crystal  symmetry  case  method  BSE refractive index at 589 nm  measured
GeSi5C6  No. 157  -  G0W0+BSE  2.671  -
Sc5YO9  No. 156  -  HSE06+BSE  2.211  -
K2NiF4-type dicalcium silicate  -  -  HSE06+BSE  1.964  Ca2SiO4 (β (larnite), P21/c): refractive index = 1.715 (at 589 nm)
rock-salt strontium oxide  -  +2.4% shear strain between [001] and [110]  HSE06+BSE  2.083  unstrained SrO (Fm-3m): refractive index = 1.87 (at 589.3 nm, 293 K)
zinc-blende magnesium selenide  No. 216  +3% biaxial strain in the (001) plane  HSE06+BSE  2.470  unstrained MgSe (rock salt, Fm-3m): refractive index = 2.44 (at 589 nm)
SrBaO2  No. 141  -  HSE06+BSE  1.999  -
Ba2ScAsO6  No. 225  -  G0W0+BSE  2.103  -
SbAsO4  No. 88  -  HSE06+BSE  2.528  -
InAsO4  I41/amd  -  HSE06+BSE  1.973  -
Sr5ZnO6  No. 12  -  HSE06+BSE  2.079  -
Mg3ZnO4  No. 47  -  HSE06+BSE  1.920  -
Li2Mg2InGaO6  C2  -  HSE06+BSE  2.004  -
GaAl7N8  No. 65  -2% biaxial strain in the (001) plane  HSE06+BSE  2.326  -
AlN  F-43m  -  HSE06+BSE  2.125  AlN (P63mc): refractive index = 2.15 (at 413.3 nm)
BaCl2  P-62m  -  HSE06+BSE  1.954  BaCl2 (monoclinic): refractive index = 1.736 (at 589 nm)
HfO2 (hafnium oxide)  No. 29  -4.5% uniaxial strain along [001]  G0W0+BSE  2.250  unstrained HfO2 (phase not stated): refractive index = 2.08 (at 600 nm, 298 K)
ScGaN2  Pmc21  -  HSE06+BSE  2.543  -
YGaO2S  No. 99  on the lattice of YAlO2S  HSE06+BSE  2.269  -
AlSiCN  No. 156  -  G0W0+BSE  2.474  -
AlBN2  P-4m2  at 2.5 GPa  HSE06+BSE  2.250  -
MgLu2GeO6  No. 146  -  HSE06+BSE  1.997  -
Cs2RbI3  No. 164  on the lattice of Cs2RbBr3  HSE06+BSE  1.970  -
KAlSe2  C2  -  HSE06+BSE  2.159  -
Mg2CdO3  No. 129  on the lattice of Mg2ZnO3  HSE06+BSE  1.952  -